Simulation summary

GFN1-xTB (tight binding) gives wurtzite indium phosphide (P63mc) (ε_biax = -1.5% in the (10-10) plane) a strain energy per atom of 4.401 meV per atom and a mean in-plane stress σ∥ (positive = tensile) of -1.755 GPa.
rev-vdW-DF2 predicts that MoHfS3Te (P3m1) (under 4 GPa pressure) (remark: without LO-TO splitting) has a maximum zone-center phonon frequency (no LO-TO splitting) of 441 1/cm.
GAM gives HfTi2Sn (Pmmm) an E_f of -0.24 eV per atom.
Stillinger-Weber (force field) gives Cd6S3Se2Te (P3m1) a mean atomic volume of 27.1 A^3/atom.
HSE gives Au5Ta (Amm2) a density of states within about 0.4 eV of the Fermi energy of 0.303 states/eV per atom.
r2SCAN+D3(BJ) predicts that Ga3AgBa (I4mm) has an E_f of -0.41 eV per atom.
GGA-PBEsol gives YCd2PO6 (R-3) an E_f of -2.05 eV per atom.
HSE gives Pt2As (I4/mmm) (remark: doubtful: it includes the strain energy of another functional's geometry) an E_f of -0.30 eV per atom.
LDA gives ZnPt2Ba2 (R-3m) a computed bandgap energy of 0.00 eV.
GGA-PBEsol predicts that InIrZrMg (F-43m) (uniaxial [110] strain of +3%) has a strain energy per atom of 6.706 meV per atom and a uniaxial stress (+ tensile, − compressive) of 4.152 GPa.
r²SCAN predicts that ordered Zn0.5Hg0.5TiO3 (R3) (uniaxial [0001] strain of +1.2%) has a static dielectric constant of 28.8.
GGA-PBEsol gives IrZrLiGe (F-43m) a hole conductivity effective mass (directional harmonic mean) of 0.640 mₑ, a Hill shear modulus of 74.16 GPa, a Young's modulus E in the Hill approximation of 193.0 GPa, a C11 of 221.8 GPa and a C12 of 132.1 GPa.